{"compound": "LiNbO3-type lithium tantalate", "system": "(11-20) plane strained biaxially by -1.2%", "method": "vdW-DF-cx", "remark": "doubtful", "mean electron effective mass [m_e]": 0.86}
{"compound": "NiZn3", "space_group": "Pm-3m", "method": "PET-OMat-S (machine-learned potential)", "formation energy [eV/atom]": -0.2}